First-principles data

monoclinic HfO2 (space group P21/c), S on O's site next to Si on Hf's site, charge +1, spin 1/2, on the O site with 4 Hf at a mean 2.20 Å, about C1 symmetry, nucleus: O with 3 Hf at 2.03 to 2.15 Å, 3.14 Å from the atom with the most spin / hybrid DFT (HSE06) (remark: this charge is never the stable one) / atomic p spin population ρp (PAW sphere) 0.019 electrons
α-Al2O3, Ca-on-Al substitution paired with a C-on-Al substitution (Ca_Al–C_Al), charge -3, spin 1/2, about C1 symmetry, nucleus: O with 4 Al at 1.85 to 1.99 Å, 2.39 Å from the atom with the most spin / hybrid DFT (HSE06) / atomic p spin population ρp (PAW sphere) 0.022 electrons